First-principles data

[AM05] NiAs-type MgTe (P63/mmc, No. 194): computed bandgap = 0.8 eV [experiment: MgTe (phase not stated): band gap = 3.5 eV (approximate)]
[PET-OMat-S (machine-learned potential)] VZr2Te4 (P-1, No. 2): Debye temperature from elastic constants = 242.5 K
[PBEsol+DMFT] MoRbTeO6 (P312, No. 149): largest screened d-shell local moment in the paramagnetic phase = 0.394 Bohr magnetons, max. d-shell μ_inst = 1.597 Bohr magnetons, quasiparticle mass enhancement 1/Z = 1.673
[rev-vdW-DF2] Hf2S3Te (C2/m), +1% uniaxial strain along [010]: N(E) within ~0.4 eV of E_F = 0.147 states/eV per atom, strain-induced change in total energy = 0.605 meV atom⁻¹, stress along the uniaxial loading direction (positive for tension) = 0.958 GPa